Crystal, Symmetry, Case, Theory, Density of states N(E) averaged over approximately E_F ± 0.2 eV [states/eV per atom]
SbBN₂, Pmmn, under 3 GPa, MS2, 0.248